Calculated properties

1. (001)-oriented InBi surface (space group P4/nmm, No. 129), 4.9 Å film: PBE (remark: doubtful) D(E) averaged from about 0.2 eV below to about 0.2 eV above EF 0.428 states/eV per atom